First-principles data

We ran r²SCAN on Ru [Fm-3m, no. 225] (pulled along [111] under a steady isostatic pressure of 4 GPa, otherwise free to deform, stress and strain zeroed after pressurization) (remark: past the first instability in r2SCAN) and found that its distance between the Ru-Ru neighbours that the load stretches most (at 5% tensile strain) is 2.748 Å, its distance between the Ru-Ru neighbours that the load stretches most (at 7.5% tensile strain) is 2.791 Å, its distance between the Ru-Ru neighbours that the load stretches most (at 10% tensile strain) is 2.834 Å, its distance between the Ru-Ru neighbours that the load stretches most (at 12.5% tensile strain) is 2.878 Å, its distance between the Ru-Ru neighbours that the load stretches most (at 15% tensile strain) is 2.922 Å and its distance between the Ru-Ru neighbours that the load stretches most (at 17.5% tensile strain) is 2.966 Å.